First-principles data

According to HSE06 on r2SCAN geometries, an O atom (bonded to 1 In, 1 Ga and 2 Zn; to 1 In, 1 Ga and 1 Zn without the defect; 2.37 Å from the defect) at an O vacancy holding one H (charge +1; as H on metal; the missing O was bonded to 1 Ga and 2 Zn; nearest metals Zn at 1.9 Å, Zn at 2.1 Å, Ga at 2.1 Å, Zn at 2.8 Å and In at 3.3 Å) in amorphous form of InGaZnO₄ (remark: such values missed their lab check; a learned potential made the glass; includes a lasting rearrangement of the glass) has an oxygen-17 quadrupolar coupling C_Q of -2.42 MHz.